Computed values

With r2SCAN+U and HSE06, we obtain for rhombohedral Bi2CuFeO6 [R3] a largest thickness-shear coupling k² of 21.5 %, a maximum clamped-film piezoelectric constant e31,f of 2.71 C/m2 and a largest energy harvesting figure of merit e31,f²/ε of 12.7 GPa.
Calculations on tetragonal PtVO4 [I41md] with r2SCAN and HSE06 yield a largest thickness-shear coupling k² of 0.4 %, a maximum clamped-film piezoelectric constant e31,f of 0.55 C/m2 and a largest energy harvesting figure of merit e31,f²/ε of 2.0 GPa.
With r2SCAN, we obtain for ZnBeS2 [Pmn21] a largest thickness-shear coupling k² of 0.1 %, a maximum clamped-film piezoelectric constant e31,f of 0.07 C/m2 and a largest energy harvesting figure of merit e31,f²/ε of 0.07 GPa.
Calculations on triclinic NbP2S6 [P1] with r2SCAN+rVV10 and HSE06 yield a largest thickness-shear coupling k² of 3.2 %, a maximum clamped-film piezoelectric constant e31,f of 0.47 C/m2 and a largest energy harvesting figure of merit e31,f²/ε of 1.5 GPa.
Calculations on hexagonal Rb2Te2 [P-62m] with r2SCAN+rVV10 and r2SCAN yield a largest thickness-shear coupling k² of 0.1 %, a maximum clamped-film piezoelectric constant e31,f of 0.03 C/m2 and a largest energy harvesting figure of merit e31,f²/ε of 0.02 GPa.
Calculations on CuZrTiO5 [P212121] with r2SCAN and HSE06 yield a largest thickness-shear coupling k² of 0.1 %, a maximum clamped-film piezoelectric constant e31,f of 0.22 C/m2 and a largest energy harvesting figure of merit e31,f²/ε of 0.23 GPa.
Calculations on tetragonal AgCd2AlSe4 [I-42m] with r2SCAN+rVV10 and r2SCAN yield a largest thickness-shear coupling k² of 4.3 %, a maximum clamped-film piezoelectric constant e31,f of 0.31 C/m2 and a largest energy harvesting figure of merit e31,f²/ε of 1.2 GPa.
Calculations on orthorhombic Ca3Sn2O7 [Cmc21] with r2SCAN yield a largest thickness-shear coupling k² of 0.9 %, a maximum clamped-film piezoelectric constant e31,f of 0.43 C/m2 and a largest energy harvesting figure of merit e31,f²/ε of 1.5 GPa.
With r2SCAN, we obtain for Mg2TiSnO6 [R3] a largest thickness-shear coupling k² of 7.7 %, a maximum clamped-film piezoelectric constant e31,f of 1.01 C/m2 and a largest energy harvesting figure of merit e31,f²/ε of 6.7 GPa.
With r2SCAN, we obtain for gamma-LiAlSiO4 a largest thickness-shear coupling k² of 1.4 %, a maximum clamped-film piezoelectric constant e31,f of 0.22 C/m2 and a largest energy harvesting figure of merit e31,f²/ε of 1.0 GPa.
With r2SCAN+rVV10 and r2SCAN, we obtain for tetragonal AgAlSnSe4 [I-4] a largest thickness-shear coupling k² of 2.2 %, a maximum clamped-film piezoelectric constant e31,f of 0.22 C/m2 and a largest energy harvesting figure of merit e31,f²/ε of 0.57 GPa.
Calculations on rhombohedral GaSb3(PO4)6 [R3] with r2SCAN yield a largest thickness-shear coupling k² of 0.0 %, a maximum clamped-film piezoelectric constant e31,f of 0.03 C/m2 and a largest energy harvesting figure of merit e31,f²/ε of 0.02 GPa.
Calculations on orthorhombic SnS [Cmc21] with r2SCAN+rVV10 and r2SCAN yield a largest thickness-shear coupling k² of 23.2 %, a maximum clamped-film piezoelectric constant e31,f of 2.02 C/m2 and a largest energy harvesting figure of merit e31,f²/ε of 10.4 GPa.
Calculations on cubic ZrAuIn [F-43m] with r2SCAN yield a largest thickness-shear coupling k² of 0.5 %, a maximum clamped-film piezoelectric constant e31,f of 0.26 C/m2 and a largest energy harvesting figure of merit e31,f²/ε of 0.33 GPa.
With r2SCAN, we obtain for rhombohedral Ca3Si9B36C [R3m] a largest thickness-shear coupling k² of 0.0 %, a maximum clamped-film piezoelectric constant e31,f of 0.00 C/m2 and a largest energy harvesting figure of merit e31,f²/ε of 0 GPa.
Calculations on trigonal MgCd7O8 [P3m1] with r2SCAN yield a largest thickness-shear coupling k² of 38.9 %, a maximum clamped-film piezoelectric constant e31,f of 1.98 C/m2 and a largest energy harvesting figure of merit e31,f²/ε of 32.3 GPa.